DFT-r2SCAN gives F6 Hg1 Li1 Na2 [P1, triclinic] an electric field gradient V<sub>zz</sub> at Li of -0.191 ×10²¹ V/m², a Li-site field-gradient asymmetry parameter of 0.07, a Li quadrupolar coupling constant C<sub>Q</sub> (absolute value) of 0.185 MHz and a highest nuclear quadrupole resonance frequency of lithium of 0.092 MHz. r2SCAN+rVV10 predicts that Ba<sub>3</sub>AcSb<sub>3</sub> [Cc] has an electric field gradient V<sub>zz</sub> at Ac of -10.5 ×10²¹ V/m² and an Ac-site field-gradient asymmetry parameter of 0.03. DFT-r2SCAN predicts that Hf<sub>4</sub>S [P2/c] has an electric field gradient V<sub>zz</sub> at S of 0.53 ×10²¹ V/m², a S-site field-gradient asymmetry parameter of 1, a S quadrupolar coupling constant C<sub>Q</sub> (absolute value) of 0.882 MHz and a highest nuclear quadrupole resonance frequency of sulfur of 0.509 MHz. DFT-r2SCAN gives Li<sub>3</sub>Pt<sub>2</sub>Si [I4<sub>1</sub>/amd] an electric field gradient V<sub>zz</sub> at Si of 1.61 ×10²¹ V/m² and a Si-site field-gradient asymmetry parameter of 0.00. DFT-r2SCAN predicts that Sc<sub>2</sub>MgCoC [P4/mmm] has an electric field gradient V<sub>zz</sub> at Sc of -6.80 ×10²¹ V/m², a Sc-site field-gradient asymmetry parameter of 0.52, a Sc quadrupolar coupling constant C<sub>Q</sub> (absolute value) of 36.2 MHz, a highest nuclear quadrupole resonance frequency of scandium of 7.53 MHz, an electric field gradient V<sub>zz</sub> at Mg of -1.18 ×10²¹ V/m² and a Mg-site field-gradient asymmetry parameter of 0.00. DFT-r2SCAN predicts that Ti2Mo [C2/m] has an electric field gradient V<sub>zz</sub> at Ti of 1.32 ×10²¹ V/m², a Ti-site field-gradient asymmetry parameter of 0.87, a Ti quadrupolar coupling constant C<sub>Q</sub> (absolute value) of 7.86 MHz, a highest nuclear quadrupole resonance frequency of titanium of 1.55 MHz, an electric field gradient V<sub>zz</sub> at Mo of 9.45 ×10²¹ V/m² and a Mo-site field-gradient asymmetry parameter of 0.34. r2SCAN+U+rVV10 predicts that RbTlMn<sub>2</sub>Br<sub>6</sub> [C2/c] has an electric field gradient V<sub>zz</sub> at Mn of 3.18 ×10²¹ V/m², a Mn-site field-gradient asymmetry parameter of 0.70, a Mn quadrupolar coupling constant C<sub>Q</sub> (absolute value) of 25.3 MHz and a highest nuclear quadrupole resonance frequency of manganese of 7.04 MHz. DFT-r2SCAN predicts that CaRh<sub>2</sub>GaP [I4mm] has an electric field gradient V<sub>zz</sub> at Ga of 1.72 ×10²¹ V/m², a Ga-site field-gradient asymmetry parameter of 0.00, a Ga quadrupolar coupling constant C<sub>Q</sub> (absolute value) of 7.11 MHz, a highest nuclear quadrupole resonance frequency of gallium of 3.56 MHz, an electric field gradient V<sub>zz</sub> at P of 1.68 ×10²¹ V/m² and a P-site field-gradient asymmetry parameter of 0.00. DFT-r2SCAN gives SrPdGaAl [R3m] an electric field gradient V<sub>zz</sub> at Al of 3.18 ×10²¹ V/m², an Al-site field-gradient asymmetry parameter of 0.00, an Al quadrupolar coupling constant C<sub>Q</sub> (absolute value) of 11.3 MHz and a highest nuclear quadrupole resonance frequency of aluminum of 3.38 MHz. r2SCAN+U predicts that BiNiIn<sub>2</sub>O<sub>6</sub> [R3] has an electric field gradient V<sub>zz</sub> at Bi of 7.60 ×10²¹ V/m², a Bi-site field-gradient asymmetry parameter of 0.00, a Bi quadrupolar coupling constant C<sub>Q</sub> (absolute value) of 77.6 MHz, a highest nuclear quadrupole resonance frequency of bismuth of 12.9 MHz and an electric field gradient V<sub>zz</sub> at Ni of -0.03 ×10²¹ V/m². DFT-r2SCAN predicts that Y<sub>2</sub>Sc<sub>3</sub>S<sub>7</sub> [C2/m] has an electric field gradient V<sub>zz</sub> at Y of 4.97 ×10²¹ V/m² and an Y-site field-gradient asymmetry parameter of 0.88. DFT-r2SCAN predicts that Zr<sub>2</sub>Ti<sub>2</sub>Zn [C2/c] has an electric field gradient V<sub>zz</sub> at Zr of 3.72 ×10²¹ V/m², a Zr-site field-gradient asymmetry parameter of 0.53, a Zr quadrupolar coupling constant C<sub>Q</sub> (absolute value) of 15.8 MHz, a highest nuclear quadrupole resonance frequency of zirconium of 4.53 MHz, an electric field gradient V<sub>zz</sub> at Ti of 1.92 ×10²¹ V/m² and a Ti-site field-gradient asymmetry parameter of 0.25.